Calculated properties

Task: estimate the DFT-HSE06 result for chalcopyrite AgGaS2 in I-42d.
Answer: theoretical VBM–CBM gap 2.09 eV
In experiments on it, the band gap is 2.6 eV.

Task: estimate the DFT-HSE06 result for MnNiS2 in P-4m2.
Answer: theoretical VBM–CBM gap 0.00 eV